## RhFe3Si4 (space group R3)
r²SCAN results
remark: doubtful
heat of formation: -0.4 eV per atom

## Sn7Ge6Si (space group R3m)
LDA results
remark: doubtful: it includes the strain energy of another functional's geometry
heat of formation: 0.1 eV per atom